First-principles data

Cl on O's site in amorphous InGaZnO4 of low density (5.53 g/cm³), charge +1, as a chloride ion, with Cl bonded to Zn at 2.26 Å, In at 2.63 Å, In at 2.83 Å by DFT-r2SCAN (remark: a learned potential made the glass; a lower form of another sort isn't counted) → highest local vibrational mode frequency of the defect (harmonic, frozen host) 312 cm^-1, Bader charge q_Bader of that Cl -0.67 e